r²SCAN gives HfTa5 (space group Cmmm) an electronic density of states at the Fermi level N(EF) of 1.28 per eV per atom. HSE06 predicts that triclinic AcF8H2Hg (space group No. 2) has a calculated band-gap energy of 2.06 eV. r²SCAN+U gives trigonal MgNiO9Ti3Zn (space group No. 143) an elastic shear modulus of 81.7 GPa, a modulus of elasticity in tension of 214 GPa, a Poisson ratio (ν) of 0.31, a volumetric mass density of 4.71 g/cm³, a bulk modulus −V(∂P/∂V) of 188 GPa and a universal anisotropy index (5G_V/GR + KV/KR − 6) of 0.38. r²SCAN gives monoclinic Ni3Sb5Te (space group No. 10) a Vzz(Te) of -13.3 ×10²¹ V/m² and a ηQ(Te) of 0.74. r²SCAN+rVV10 shifted to the HSE06 gap predicts that r-BS has a long-wavelength limit of the optical refractive index n∞ of 2.41, an electronic part of the relative permittivity (εel) of 5.82, a refractive index at 589 nm of 2.49, a static electronic birefringence of 0.383, a birefringence at a wavelength of 589 nm of 0.420 and an Abbe's number of 27. r²SCAN predicts that InZrSeS (space group R3m) has an abs. cross section per particle volume (small sphere in water, 400–700 nm) of 15 μm²/μm³ and an abs. cross section per particle volume (small sphere in water, 700–1350 nm) of 13 μm²/μm³. r²SCAN gives orthorhombic Ho2Ni2Pb (space group No. 65) an imaginary dielectric function ε2 (interband only) at 3 eV of 14 and an imaginary dielectric function ε2 (interband only) at 5 eV of 7.0. r²SCAN predicts that Bi2Nb3S6 (space group P63/mcm) has a λ_dip (reflectance) of 540 nm and a R_min at the reflectivity dip of 34 %. r²SCAN predicts that Cu4Au3In (space group Pmma) has an electronic density of states at the Fermi level N(EF) of 0.28 per eV per atom. r²SCAN gives rhombohedral Ru4Sc3Ti (space group No. 166) a real part of the dielectric function at 633 nm of 10 and a dielectric loss factor ε″ at 633 nm wavelength of 16. r²SCAN predicts that K2U3O8(IO3)4 (space group P-1) has an elastic stiffness constant C11 of 95.8 GPa, an elastic stiffness constant C12 of 11.1 GPa, an elastic stiffness constant C13 of 16.2 GPa, an elastic stiffness constant C22 of 34.6 GPa, an elastic stiffness constant C23 of 14.5 GPa and an elastic stiffness constant C33 of 41.6 GPa. r²SCAN gives orthorhombic BaBiSn4 (space group No. 71) a Vzz(Ba) of -3.04 ×10²¹ V/m², a ηQ(Ba) of 0.81, a magnitude of CQ(Ba) of 17.3 MHz, a highest ν_NQR(Ba) of 9.57 MHz, a Vzz(Sn) of -13.2 ×10²¹ V/m² and a ηQ(Sn) of 0.57.